First-principles data

1. film of hexagonal Mo2GaC (10-10) on fcc Cu (110), coincidence cell 4: r2SCAN+rVV10 interfacial work of separation 2.10 J/m2, shortest nearest-neighbour distance across the interface 2.13 angstrom, Φ(Mo2GaC) − Φ(Cu) -0.298 eV
2. film of tetragonal Fe2B (101) on trigonal Sc2C (01-11): r2SCAN+rVV10 interfacial work of separation 3.40 J/m2, shortest nearest-neighbour distance across the interface 1.69 angstrom, Φ(Fe2B) − Φ(Sc2C) 1.07 eV